DFT results

DFT (r2SCAN) predicts that AgInSe₂ (space group R3̄m) (on the lattice of AgBiSe2) has a ⟨dNN⟩ of 2.893 angstrom and an In-site bond length averaged over the 6 nearest neighbours of 2.866 angstrom.
DFT (r2SCAN) predicts that MgTi₃Ru₄ (space group R3̄m) (on the lattice of MgTi3Fe4) has a ⟨dNN⟩ of 2.604 angstrom and a Ru-site bond length averaged over the 14 nearest neighbours of 2.819 angstrom.
DFT (r2SCAN) predicts that Y₅AgSe₈ (space group I4̄) (+2.25% shear strain between [001] and [100]) has a ⟨dNN⟩ of 2.844 angstrom, a shortest Y–X distance (X in the first shell) of 2.840 angstrom and a maximum distance from Y to its first-shell neighbors of 3.296 angstrom.
DFT (r2SCAN) gives AgScInAl (space group Pmmm) (on the lattice of MgScInAl) a ⟨dNN⟩ of 3.036 angstrom and an Ag-site bond length averaged over the 12 nearest neighbours of 3.055 angstrom.